Relaxed structures from a DFT study of these cases:
- a regular Sn-Al bond with added 2 H near the interface of amorphous Al2O3 on SnO(001)
- a regular Sn-Al bond near the interface of amorphous Al2O3 on SnO(001)

They can include metastable forms and reference structures, such as a clean host or a free molecule. Learned potentials proposed many of the starting structures, and made any amorphous part.

A periodic cell (Al50H2O123Sn48, charge -1, net moment 1 μB), relaxed in r2SCAN+rVV10:
223
Lattice="10.7281 0 0 0 10.7281 0 0 0 28.4067" pbc="T T T"
Sn 6.989 2.333 1.597
Sn 4.375 4.989 1.65
Sn 9.863 5.089 1.638
Sn 7.084 7.727 1.598
Sn 9.695 10.429 1.624
Sn 1.658 2.363 1.696
Sn 1.763 7.747 1.942
Sn 4.239 10.329 1.861
O 8.411 3.724 2.647
O 5.801 6.317 2.739
O 5.597 0.952 2.792
O 0.239 1.067 2.821
O 8.28 1.05 2.794
O 5.727 3.633 2.835
O 8.497 6.411 2.769
O 5.691 8.991 2.815
O 0.324 9.127 2.839
O 8.373 9.098 2.807
O 2.908 0.994 2.912
O 0.373 3.741 2.895
O 3.04 3.665 2.877
O 0.453 6.435 2.934
O 3.125 6.352 2.895
O 3.005 9.027 3.143
Sn 9.652 2.408 3.937
Sn 7.123 5.02 3.891
Sn 4.356 2.345 4.012
Sn 9.704 7.766 3.989
Sn 7.023 10.404 3.956
Sn 1.736 5.001 4.064
Sn 4.489 7.629 4.057
Sn 1.557 10.471 4.088
Sn 1.712 2.33 6.393
Sn 7.069 2.308 6.37
Sn 4.469 4.937 6.396
Sn 9.835 5.058 6.375
Sn 1.767 7.686 6.396
Sn 7.133 7.67 6.383
Sn 4.371 10.303 6.386
Sn 9.73 10.417 6.383
O 8.459 3.702 7.446
O 3.009 0.934 7.513
O 5.692 0.914 7.498
O 0.322 1.04 7.545
O 3.095 3.616 7.545
O 3.145 6.296 7.511
O 5.832 6.279 7.519
O 8.515 6.383 7.549
O 5.743 8.965 7.526
O 0.376 9.079 7.481
O 8.419 9.066 7.541
O 8.371 1.025 7.572
O 5.78 3.595 7.598
O 0.412 3.72 7.554
O 0.463 6.399 7.576
O 3.063 8.978 7.607
Sn 4.392 2.256 8.688
Sn 9.745 2.385 8.666
Sn 1.782 5.01 8.691
Sn 7.155 4.986 8.675
Sn 4.45 7.626 8.683
Sn 9.806 7.744 8.682
Sn 1.688 10.373 8.68
Sn 7.048 10.362 8.677
Sn 1.787 2.244 11.031
Sn 4.582 4.834 11.048
Sn 1.909 7.629 11.031
Sn 7.125 7.591 11.02
Sn 9.801 10.473 10.973
Sn 7.116 2.261 11.078
Sn 9.883 4.963 11.067
Sn 4.424 10.218 11.078
O 3.242 6.196 12.12
O 8.471 9.047 12.092
O 0.442 9.097 12.071
O 3.057 0.835 12.194
O 5.743 0.826 12.207
O 0.385 1.018 12.213
O 8.419 0.974 12.239
O 3.197 3.491 12.173
O 0.483 3.697 12.226
O 8.517 3.689 12.179
O 5.922 6.171 12.207
O 5.807 8.866 12.226
O 8.583 6.405 12.284
O 0.562 6.469 12.3
O 3.115 8.88 12.349
O 5.851 3.505 12.364
Sn 9.877 7.79 13.053
Sn 1.935 4.888 13.329
Sn 7.122 10.292 13.344
Sn 4.441 2.161 13.414
Sn 9.816 2.316 13.404
Sn 7.199 4.912 13.438
Sn 4.514 7.515 13.408
Sn 1.738 10.331 13.387
H 9.991 6.294 14.474
H 9.737 8.7 14.508
O 10.622 4.123 15.825
Al 10.488 6.076 15.968
O 1.591 5.859 16.251
O 3.091 8.479 16.518
O 0.145 7.806 16.723
Al 1.443 4.166 16.764
O 9.028 5.656 17.04
Al 1.919 7.37 17.047
O 2.698 3.124 17.147
Al 9.623 3.999 17.266
O 0.618 1.293 17.419
O 8.946 10.422 17.386
O 8.681 2.604 17.682
Al 9.924 8.924 17.69
Al 3.913 9.441 17.667
O 5.842 3.698 17.771
Al 2.252 1.651 17.91
O 3.452 0.359 17.994
Al 9.749 1.163 17.969
O 8.36 8.185 18.028
O 5.708 9.07 18.044
O 0.349 4.314 18.269
Al 7.39 9.87 18.253
Al 7.009 2.643 18.46
Al 8.418 6.495 18.461
O 4.418 6.366 18.575
O 6.756 0.899 18.775
O 1.774 6.789 18.765
O 6.812 6.307 18.998
Al 5.79 4.817 19.105
Al 5.591 7.579 19.056
O 3.139 8.979 19.212
O 0.033 9.101 19.27
Al 0.553 5.601 19.503
O 9.633 0.903 19.695
O 9.514 5.892 19.698
O 2.268 1.617 19.774
Al 3.297 5.858 19.799
O 7.159 3.767 19.877
Al 3.081 10.676 19.908
Al 1.634 8.263 20.013
O 7.736 9.782 20.036
O 1.966 4.716 20.313
Al 6.483 0.466 20.541
O 4.638 4.845 20.533
Al 9.604 9.779 20.527
O 4.623 0.271 20.742
O 5.737 8.086 20.782
Al 2.148 2.995 20.886
O 0.599 6.982 20.891
O 3.051 7.053 21.139
Al 10.031 1.722 21.157
O 1.93 9.692 21.162
O 9.004 8.18 21.411
O 6.297 1.996 21.488
Al 9.469 6.396 21.464
Al 7.296 3.587 21.649
Al 7.285 8.705 21.605
O 0.616 2.764 21.66
O 10.124 0.104 21.922
O 8.894 2.847 21.913
O 3.608 2.872 21.89
Al 4.676 1.501 22.037
O 7.914 5.512 21.982
Al 4.516 7.63 22.003
Al 1.542 6.137 22.188
O 6.929 10.388 22.17
Al 4.383 4.545 22.325
O 10.631 5.291 22.445
O 5.029 6.196 22.829
Al 2.142 9.19 22.825
Al 10.152 3.613 23.01
O 2.679 4.998 23.012
O 3.906 8.938 23.036
O 6.064 4.022 23.084
Al 6.773 6.052 23.223
O 6.939 7.947 23.166
O 1.544 7.56 23.333
Al 10.559 0.299 23.642
O 4.448 0.801 23.63
Al 7.441 0.329 23.683
O 1.429 10.341 23.914
O 10.557 2.029 24.001
O 7.343 1.985 24.205
O 8.997 10.402 24.201
O 9.161 4.116 24.429
Al 4.712 9.7 24.434
O 4.055 3.401 24.734
Al 2.71 4.553 24.747
Al 5.914 3.067 24.753
O 7.183 6.341 24.922
O 6.461 10.117 24.881
Al 1.499 7.172 25.048
Al 6.965 8.156 24.972
Al 3.788 1.55 25.168
O 1.119 4.034 25.305
O 5.171 8.125 25.323
Al 8.43 2.701 25.519
O 2.939 6.165 25.53
O 10.712 6.451 25.551
O 2.144 1.573 25.75
Al 0.535 2.275 25.657
O 3.66 10.356 25.707
Al 10.128 4.754 25.788
O 1.493 8.646 25.9
Al 1.739 10.464 25.875
O 0.009 0.319 26.006
O 5.347 1.752 25.965
O 7.022 3.746 25.981
Al 9.142 10.312 25.991
O 8.489 8.582 26.075
Al 7.099 5.432 26.427
Al 4.36 6.969 26.417
Al 6.375 0.45 26.485
O 8.075 0.907 26.494
O 9.896 3.044 26.539
Al 9.609 7.289 26.736
O 8.801 5.703 26.928
O 5.599 5.974 27.086
O 3.476 8.021 27.547
Al 3.922 9.778 27.496
O 5.61 10.181 27.63
Al 1.609 8.486 27.716
O 2.152 10.206 27.723
O 10.653 7.979 27.923

A periodic cell (Al50H2O123Sn48), relaxed in r2SCAN+rVV10:
223
Lattice="10.7281 0 0 0 10.7281 0 0 0 28.4067" pbc="T T T"
Sn 6.997 2.236 1.567
Sn 4.403 4.891 1.608
Sn 9.891 4.972 1.589
Sn 7.109 7.647 1.559
Sn 9.708 10.322 1.59
Sn 1.673 2.24 1.664
Sn 4.255 10.236 1.849
Sn 1.796 7.639 1.896
O 8.433 3.625 2.617
O 5.834 6.234 2.693
O 8.53 6.313 2.71
O 0.249 0.945 2.8
O 5.605 0.87 2.779
O 8.285 0.954 2.765
O 3.06 3.558 2.831
O 5.746 3.551 2.816
O 5.715 8.907 2.797
O 0.344 9.008 2.801
O 8.397 9 2.797
O 2.914 0.889 2.91
O 0.389 3.621 2.868
O 3.161 6.244 2.865
O 0.49 6.314 2.888
O 3.027 8.915 3.129
Sn 7.154 4.931 3.84
Sn 9.667 2.296 3.898
Sn 9.736 7.647 3.939
Sn 7.043 10.31 3.928
Sn 4.371 2.255 3.98
Sn 1.762 4.887 4.014
Sn 4.519 7.523 4.017
Sn 1.568 10.348 4.056
Sn 1.669 2.229 6.402
Sn 7.032 2.256 6.38
Sn 4.446 4.883 6.395
Sn 9.812 4.954 6.38
Sn 1.758 7.593 6.4
Sn 7.125 7.627 6.388
Sn 4.341 10.25 6.398
Sn 9.701 10.316 6.397
O 2.968 0.855 7.535
O 5.65 0.881 7.501
O 8.33 0.944 7.549
O 3.06 3.539 7.517
O 8.425 3.625 7.474
O 3.138 6.22 7.532
O 5.824 6.246 7.503
O 8.506 6.307 7.528
O 5.73 8.931 7.524
O 0.362 8.958 7.478
O 0.284 0.917 7.553
O 0.376 3.597 7.567
O 5.746 3.563 7.607
O 0.459 6.276 7.557
O 3.051 8.9 7.607
O 8.409 8.988 7.591
Sn 4.356 2.202 8.683
Sn 9.709 2.274 8.675
Sn 1.763 4.907 8.681
Sn 7.133 4.938 8.668
Sn 4.446 7.566 8.681
Sn 9.804 7.632 8.681
Sn 1.659 10.269 8.685
Sn 7.022 10.307 8.684
Sn 1.657 2.148 11.089
Sn 7.002 2.269 11.132
Sn 4.512 4.856 11.07
Sn 9.806 4.941 11.098
Sn 1.812 7.583 11.086
Sn 7.133 7.645 11.113
Sn 9.685 10.333 11.102
Sn 4.339 10.222 11.174
O 3.086 3.463 12.131
O 0.384 8.947 12.144
O 0.381 3.549 12.236
O 8.409 3.653 12.205
O 3.194 6.165 12.186
O 5.869 6.235 12.177
O 0.51 6.281 12.226
O 8.537 6.368 12.233
O 2.924 0.796 12.307
O 0.261 0.873 12.291
O 5.617 0.883 12.276
O 8.286 0.943 12.252
O 5.755 8.93 12.297
O 5.736 3.567 12.392
O 3.052 8.848 12.402
O 8.442 9.02 12.355
Sn 1.83 4.829 13.283
Sn 9.849 7.648 13.331
Sn 9.692 2.273 13.431
Sn 7.15 4.959 13.436
Sn 4.475 7.495 13.449
Sn 1.627 10.234 13.422
Sn 7.024 10.324 13.448
Sn 4.33 2.211 13.459
H 9.731 5.262 14.056
Al 10.294 5.61 15.494
O 10.634 3.877 15.94
H 0.815 9.273 15.962
O 1.239 5.997 16.191
O 3.237 8.411 16.466
O 0.522 8.637 16.645
Al 1.417 4.258 16.825
O 9.083 5.671 16.903
Al 1.923 7.44 16.96
O 2.69 3.229 17.173
Al 9.642 4.046 17.397
O 8.918 10.578 17.401
O 0.641 1.276 17.479
Al 3.942 9.477 17.616
Al 9.969 9.178 17.742
O 8.678 2.678 17.767
O 5.841 3.754 17.78
O 3.471 0.404 17.922
Al 2.282 1.713 17.897
O 8.491 8.26 17.882
Al 9.762 1.267 18.027
O 5.74 9.124 18.017
Al 7.384 9.968 18.229
O 0.374 4.363 18.337
Al 8.474 6.581 18.318
Al 6.993 2.699 18.487
O 4.44 6.405 18.588
O 1.702 6.902 18.659
O 6.742 0.956 18.783
O 6.864 6.392 18.875
Al 5.62 7.635 19.026
Al 5.837 4.898 19.093
O 3.144 9.039 19.155
O 0.029 9.189 19.325
Al 0.577 5.706 19.492
O 9.521 5.991 19.616
O 9.615 0.96 19.738
O 2.326 1.678 19.752
Al 3.373 5.884 19.842
O 7.18 3.845 19.877
Al 3.11 10.724 19.883
Al 1.648 8.335 19.975
O 7.744 9.796 19.997
O 2.008 4.794 20.287
Al 6.5 0.511 20.539
O 4.707 4.902 20.555
Al 9.601 9.836 20.573
O 4.646 0.312 20.729
O 5.757 8.11 20.76
Al 2.173 3.059 20.863
O 0.625 7.041 20.852
O 3.074 7.115 21.113
O 1.975 9.749 21.135
Al 10.052 1.772 21.191
Al 9.459 6.45 21.417
O 9.016 8.232 21.422
O 6.312 2.049 21.477
O 0.641 2.831 21.638
Al 7.311 3.644 21.646
Al 7.292 8.741 21.589
O 10.157 0.155 21.949
O 3.628 2.931 21.874
O 8.911 2.911 21.915
Al 4.687 1.553 22.019
O 7.917 5.579 21.954
Al 4.54 7.677 22.001
O 6.979 10.438 22.144
Al 1.551 6.199 22.167
Al 4.407 4.589 22.344
O 10.634 5.354 22.396
O 5.033 6.245 22.845
Al 2.167 9.253 22.802
Al 10.17 3.683 22.998
O 2.682 5.054 22.991
O 3.929 8.989 23.023
O 6.098 4.082 23.084
Al 6.785 6.102 23.216
O 6.927 8.002 23.152
O 1.557 7.622 23.305
O 4.465 0.853 23.613
Al 10.584 0.349 23.674
Al 7.46 0.381 23.671
O 1.466 10.4 23.902
O 10.579 2.091 23.985
O 7.364 2.037 24.196
O 9.008 10.449 24.197
O 9.182 4.181 24.418
Al 4.729 9.751 24.423
Al 5.938 3.122 24.745
O 4.074 3.461 24.7
Al 2.726 4.611 24.727
O 7.21 6.399 24.911
O 6.476 10.174 24.868
Al 1.514 7.229 25.021
Al 6.982 8.211 24.962
Al 3.804 1.606 25.148
O 1.138 4.094 25.29
O 5.191 8.181 25.317
Al 8.454 2.756 25.505
O 2.955 6.223 25.505
O 0 6.508 25.532
Al 0.561 2.341 25.637
O 2.165 1.629 25.745
O 3.678 10.409 25.696
Al 10.147 4.812 25.779
O 1.507 8.698 25.88
Al 1.763 10.516 25.86
O 0.026 0.365 25.964
O 5.361 1.812 25.951
O 7.047 3.8 25.973
Al 9.152 10.364 25.984
O 8.505 8.635 26.073
Al 7.121 5.487 26.415
Al 4.378 7.013 26.394
Al 6.39 0.512 26.475
O 8.092 0.962 26.49
O 9.919 3.098 26.525
Al 9.631 7.343 26.723
O 8.824 5.757 26.924
O 5.615 6.02 27.071
O 3.492 8.063 27.523
Al 3.941 9.819 27.475
O 5.621 10.249 27.626
Al 1.635 8.52 27.687
O 2.169 10.242 27.714
O 10.682 8.016 27.918

A periodic cell (Al50H2O123Sn48), relaxed in r2SCAN+rVV10:
223
Lattice="10.7281 0 0 0 10.7281 0 0 0 28.4067" pbc="T T T"
Sn 7.252 2.243 1.548
Sn 7.325 7.646 1.535
Sn 4.685 4.852 1.587
Sn 10.168 4.978 1.562
Sn 9.895 10.323 1.583
Sn 1.929 2.218 1.665
Sn 4.408 10.213 1.804
Sn 1.977 7.626 1.883
O 8.735 3.638 2.592
O 8.785 6.327 2.642
O 5.8 0.849 2.694
O 6.095 6.216 2.687
O 0.465 0.939 2.776
O 8.488 0.97 2.793
O 3.36 3.537 2.83
O 3.408 6.231 2.784
O 5.873 8.897 2.752
O 0.504 9.008 2.807
O 8.558 8.995 2.8
O 6.054 3.527 2.85
O 0.685 3.61 2.866
O 0.727 6.292 2.93
O 3.123 0.878 2.956
O 3.181 8.873 3.142
Sn 7.439 4.933 3.819
Sn 9.922 2.3 3.884
Sn 9.944 7.639 3.924
Sn 7.214 10.311 3.894
Sn 4.636 2.221 3.968
Sn 2.045 4.873 3.996
Sn 4.734 7.503 3.977
Sn 1.766 10.331 4.055
Sn 1.952 2.216 6.406
Sn 7.313 2.275 6.386
Sn 4.785 4.876 6.394
Sn 10.144 4.919 6.38
Sn 2.123 7.578 6.387
Sn 7.47 7.639 6.369
Sn 4.626 10.247 6.395
Sn 9.98 10.295 6.372
O 0.693 8.939 7.429
O 0.547 0.882 7.538
O 5.914 0.898 7.493
O 8.6 0.942 7.521
O 3.369 3.528 7.514
O 8.735 3.618 7.514
O 0.833 6.238 7.515
O 3.519 6.215 7.548
O 6.194 6.251 7.472
O 8.871 6.305 7.506
O 6.058 8.951 7.5
O 3.232 0.846 7.552
O 0.675 3.558 7.62
O 8.742 8.979 7.634
O 6.055 3.58 7.669
O 3.378 8.887 7.656
Sn 4.646 2.2 8.688
Sn 9.997 2.235 8.684
Sn 2.101 4.897 8.682
Sn 7.478 4.966 8.674
Sn 4.827 7.56 8.675
Sn 10.179 7.609 8.658
Sn 1.939 10.249 8.671
Sn 7.324 10.317 8.677
Sn 1.899 2.195 11.09
Sn 2.429 7.546 11.078
Sn 7.61 7.541 11.134
Sn 4.738 10.272 11.121
Sn 7.344 2.326 11.237
Sn 4.907 4.862 11.16
Sn 10.176 4.964 11.187
Sn 10.029 10.273 11.336
O 3.232 0.818 12.144
O 3.379 3.5 12.119
O 1.138 6.107 12.066
O 1 8.914 12.052
O 9.251 6.7 12.191
O 0.567 0.874 12.296
O 5.877 0.901 12.292
O 6.45 6.183 12.258
O 8.53 0.982 12.36
O 0.675 3.522 12.399
O 8.728 3.773 12.434
O 3.768 6.224 12.357
O 6.515 8.937 12.368
O 6.01 3.542 12.534
O 3.7 8.9 12.451
Sn 2.247 4.823 13.397
Sn 0.009 7.53 13.415
O 9.376 9.407 13.375
Sn 2.114 10.233 13.427
Sn 4.534 2.181 13.463
Sn 5.048 7.571 13.536
Sn 10.056 2.298 13.574
Sn 7.242 10.494 13.63
Sn 7.361 4.842 13.7
H 9.816 9.929 14.065
H 9.031 6.519 14.72
O 10.261 4.233 15.735
Al 10.08 6.231 15.927
O 1.213 5.951 16.181
O 2.831 8.512 16.469
Al 1.118 4.255 16.665
O 10.569 7.927 16.71
O 2.356 3.159 16.973
Al 1.606 7.444 16.989
O 8.733 5.722 17.104
Al 9.332 4.08 17.24
O 0.344 1.296 17.368
O 8.662 10.489 17.36
O 8.41 2.664 17.632
Al 3.644 9.491 17.62
Al 9.643 9.01 17.711
Al 1.978 1.709 17.827
O 5.577 3.764 17.756
O 3.19 0.42 17.922
Al 9.477 1.228 17.937
O 5.443 9.134 18.015
O 8.093 8.257 18.064
O 0.086 4.364 18.205
Al 7.115 9.941 18.243
Al 6.748 2.706 18.437
O 4.17 6.433 18.546
Al 8.16 6.57 18.515
O 1.506 6.862 18.714
O 6.492 0.966 18.753
O 6.552 6.376 19.029
Al 5.334 7.65 19.041
Al 5.544 4.884 19.092
O 2.877 9.053 19.17
O 10.509 9.188 19.266
Al 0.31 5.654 19.454
O 9.369 0.99 19.665
O 2.03 1.702 19.701
O 9.283 5.941 19.708
Al 3.052 5.925 19.767
Al 2.841 0.029 19.859
O 6.921 3.831 19.851
Al 1.379 8.34 19.982
O 7.485 9.866 20.024
O 1.725 4.774 20.252
Al 6.243 0.537 20.525
O 4.391 4.911 20.512
Al 9.352 9.855 20.514
O 4.379 0.349 20.708
Al 1.919 3.061 20.84
O 5.493 8.168 20.765
O 0.369 7.052 20.869
Al 9.795 1.807 21.117
O 2.816 7.113 21.111
O 1.7 9.767 21.137
O 8.767 8.252 21.384
O 6.067 2.066 21.471
Al 9.254 6.468 21.46
O 0.391 2.831 21.628
Al 7.073 3.66 21.626
Al 7.046 8.775 21.583
O 9.893 0.189 21.887
O 3.37 2.935 21.861
O 8.671 2.923 21.901
Al 4.443 1.57 22.012
O 7.696 5.578 21.969
Al 4.28 7.687 21.979
Al 1.317 6.214 22.165
O 6.693 10.457 22.16
Al 4.158 4.609 22.301
O 10.417 5.363 22.441
O 4.811 6.263 22.811
Al 1.926 9.264 22.797
Al 9.938 3.682 22.993
O 2.455 5.065 22.982
O 3.688 9.001 23.012
O 5.846 4.089 23.064
O 6.733 8.014 23.148
Al 6.558 6.125 23.206
O 1.327 7.636 23.311
Al 10.357 0.376 23.59
O 4.238 0.863 23.607
Al 7.248 0.403 23.654
O 1.212 10.407 23.9
O 10.357 2.094 23.99
O 7.143 2.054 24.191
O 8.808 10.476 24.18
O 8.966 4.182 24.427
Al 4.521 9.768 24.389
Al 5.714 3.139 24.73
O 3.846 3.465 24.707
Al 2.5 4.614 24.714
O 7.007 6.411 24.904
O 6.275 10.187 24.858
Al 1.298 7.239 25.022
Al 6.79 8.226 24.951
Al 3.585 1.619 25.143
O 0.925 4.089 25.301
O 4.992 8.196 25.287
Al 8.235 2.77 25.503
O 2.745 6.23 25.487
Al 0.337 2.329 25.648
O 10.524 6.511 25.552
O 1.95 1.627 25.748
O 3.462 10.406 25.674
Al 9.945 4.812 25.783
O 5.145 1.821 25.941
O 1.281 8.709 25.891
Al 1.54 10.525 25.865
O 10.549 0.385 26.038
O 6.823 3.814 25.966
Al 8.957 10.386 25.966
O 8.332 8.65 26.079
Al 4.185 7.015 26.347
Al 6.189 0.525 26.437
Al 6.924 5.5 26.407
O 7.886 0.976 26.475
O 9.7 3.105 26.534
Al 9.448 7.347 26.758
O 8.62 5.765 26.946
O 5.418 6.045 27.058
Al 3.757 9.811 27.422
O 3.31 8.063 27.479
O 5.432 10.257 27.593
Al 1.465 8.508 27.687
O 2.005 10.231 27.738
O 10.536 7.96 27.971

A periodic cell (Al50H2O123Sn48), relaxed in r2SCAN+rVV10:
223
Lattice="10.7281 0 0 0 10.7281 0 0 0 28.4067" pbc="T T T"
Sn 7.115 7.701 1.549
Sn 7.035 2.291 1.554
Sn 4.425 4.944 1.606
Sn 9.926 5.053 1.584
Sn 9.735 10.39 1.586
Sn 1.712 2.311 1.669
Sn 4.264 10.285 1.836
Sn 1.802 7.708 1.915
O 8.474 3.692 2.599
O 5.848 6.279 2.702
O 8.544 6.379 2.707
O 5.634 0.912 2.761
O 0.28 1.026 2.798
O 8.316 1.022 2.776
O 5.788 3.595 2.81
O 5.72 8.951 2.797
O 0.349 9.089 2.822
O 8.401 9.065 2.776
O 2.945 0.955 2.922
O 3.1 3.619 2.855
O 0.432 3.7 2.869
O 3.173 6.305 2.863
O 0.498 6.395 2.923
O 3.029 8.975 3.15
Sn 7.185 4.984 3.829
Sn 9.699 2.374 3.889
Sn 9.737 7.723 3.939
Sn 7.059 10.367 3.914
Sn 4.412 2.304 3.976
Sn 1.792 4.957 4.023
Sn 4.533 7.577 4.017
Sn 1.588 10.425 4.063
Sn 1.716 2.326 6.402
Sn 7.075 2.315 6.374
Sn 4.476 4.94 6.397
Sn 9.846 5.059 6.377
Sn 1.765 7.687 6.401
Sn 7.135 7.681 6.385
Sn 4.368 10.308 6.393
Sn 9.729 10.418 6.393
O 3.012 0.933 7.529
O 5.694 0.92 7.501
O 3.106 3.614 7.55
O 8.472 3.706 7.451
O 3.151 6.295 7.511
O 5.839 6.287 7.525
O 8.523 6.387 7.545
O 5.741 8.973 7.533
O 0.374 9.075 7.491
O 0.324 1.036 7.554
O 8.372 1.029 7.581
O 5.792 3.603 7.608
O 0.423 3.716 7.562
O 0.471 6.395 7.587
O 3.06 8.976 7.615
O 8.419 9.069 7.557
Sn 4.403 2.257 8.685
Sn 9.753 2.384 8.665
Sn 1.796 5.005 8.686
Sn 7.168 4.992 8.668
Sn 4.454 7.625 8.678
Sn 9.811 7.738 8.681
Sn 1.69 10.368 8.684
Sn 7.05 10.364 8.676
Sn 9.746 10.526 11.042
Sn 1.729 2.289 11.096
Sn 7.064 2.328 11.142
Sn 4.542 4.896 11.102
Sn 9.844 5.023 11.136
Sn 1.857 7.69 11.098
Sn 7.077 7.657 11.076
Sn 4.362 10.277 11.148
O 0.395 9.139 12.127
O 8.424 9.099 12.139
O 5.686 0.892 12.249
O 3.16 3.538 12.194
O 8.475 3.746 12.232
O 5.882 6.234 12.245
O 3.2 6.252 12.162
O 2.996 0.885 12.256
O 8.36 1.028 12.28
O 0.327 1.063 12.268
O 0.443 3.739 12.278
O 0.512 6.512 12.335
O 8.539 6.462 12.315
O 5.755 8.932 12.272
O 5.806 3.574 12.421
O 3.065 8.932 12.41
Sn 9.828 7.836 13.117
Sn 1.904 4.932 13.375
Sn 7.069 10.352 13.396
Sn 4.39 2.224 13.472
Sn 9.766 2.37 13.47
Sn 7.154 4.978 13.493
Sn 4.469 7.57 13.468
Sn 1.682 10.381 13.459
H 9.955 6.347 14.49
H 9.674 8.766 14.558
O 10.587 4.162 15.81
Al 10.459 6.115 15.989
O 1.563 5.889 16.244
O 3.067 8.506 16.495
O 0.121 7.836 16.717
Al 1.411 4.193 16.76
O 8.995 5.685 17.035
Al 1.899 7.398 17.049
O 2.665 3.14 17.109
Al 9.588 4.025 17.259
O 0.584 1.324 17.395
O 8.916 10.444 17.372
O 8.648 2.627 17.662
Al 9.894 8.949 17.689
Al 3.885 9.466 17.655
O 5.814 3.722 17.755
Al 2.22 1.674 17.893
O 3.422 0.384 17.974
Al 9.717 1.186 17.956
O 8.331 8.208 18.021
O 5.677 9.091 18.032
Al 7.358 9.893 18.246
O 0.319 4.342 18.255
Al 6.977 2.663 18.449
Al 8.385 6.52 18.463
O 4.38 6.392 18.562
O 6.726 0.919 18.763
O 1.74 6.812 18.758
O 6.777 6.328 18.988
Al 5.557 7.6 19.047
Al 5.762 4.836 19.095
O 3.099 9.004 19.193
O 0.003 9.125 19.265
Al 0.523 5.623 19.501
O 9.602 0.929 19.68
O 9.483 5.909 19.692
O 2.236 1.642 19.755
Al 3.268 5.878 19.791
O 7.129 3.787 19.865
Al 3.049 10.7 19.897
Al 1.603 8.285 20.009
O 7.705 9.805 20.028
O 1.937 4.734 20.299
Al 6.454 0.486 20.532
O 4.61 4.867 20.523
Al 9.571 9.799 20.519
O 4.592 0.293 20.729
O 5.706 8.107 20.773
Al 2.119 3.014 20.878
O 0.568 7.002 20.884
Al 10.001 1.747 21.142
O 3.019 7.074 21.128
O 1.903 9.714 21.154
O 8.973 8.199 21.4
O 6.27 2.016 21.48
Al 9.438 6.415 21.46
Al 7.268 3.608 21.639
Al 7.254 8.724 21.597
O 0.588 2.781 21.655
O 10.091 0.128 21.907
O 3.58 2.891 21.88
O 8.866 2.869 21.906
Al 4.649 1.521 22.026
O 7.884 5.531 21.974
Al 4.486 7.647 21.994
Al 1.511 6.157 22.181
O 6.897 10.407 22.163
Al 4.356 4.564 22.316
O 10.603 5.31 22.44
O 5 6.215 22.823
Al 2.114 9.211 22.817
Al 10.123 3.631 23.004
O 2.649 5.016 23.001
O 3.878 8.954 23.027
O 6.037 4.042 23.078
Al 6.745 6.07 23.216
O 6.913 7.966 23.16
O 1.516 7.581 23.325
Al 10.531 0.321 23.62
O 4.423 0.818 23.621
Al 7.417 0.35 23.672
O 1.395 10.359 23.909
O 10.526 2.046 24
O 7.318 2.003 24.203
O 8.975 10.424 24.194
O 9.136 4.137 24.427
Al 4.691 9.72 24.415
Al 5.889 3.086 24.746
O 4.028 3.418 24.725
Al 2.682 4.568 24.734
O 7.16 6.36 24.918
O 6.44 10.136 24.875
Al 1.474 7.188 25.037
Al 6.946 8.176 24.964
Al 3.761 1.571 25.155
O 1.095 4.048 25.302
O 5.151 8.147 25.319
Al 8.407 2.723 25.512
O 2.915 6.181 25.517
O 10.69 6.467 25.553
O 2.12 1.587 25.746
Al 0.509 2.289 25.654
O 3.631 10.366 25.69
Al 10.109 4.77 25.784
O 1.457 8.663 25.893
Al 1.709 10.483 25.863
O 10.713 0.338 26.022
O 5.319 1.769 25.959
O 6.996 3.765 25.979
Al 9.118 10.336 25.981
O 8.474 8.603 26.076
Al 7.078 5.451 26.421
Al 4.34 6.977 26.396
Al 6.35 0.469 26.472
O 8.049 0.924 26.496
O 9.871 3.063 26.54
Al 9.592 7.307 26.737
O 8.777 5.725 26.938
O 5.58 5.995 27.089
O 3.453 8.026 27.529
Al 3.901 9.78 27.453
O 5.579 10.21 27.629
Al 1.593 8.493 27.696
O 2.139 10.211 27.722
O 10.644 7.975 27.941
